We ran SevenNet-l3i5 (machine-learned potential) on orthorhombic Sr6ZnGa [Cmmm] and found that its compression modulus is 17 GPa. We ran PET-MAD-S 1.6+D3(BJ) (machine-learned potential) on trigonal Cd5ZnS4Te2 [P3m1] and found that its compression modulus is 54 GPa.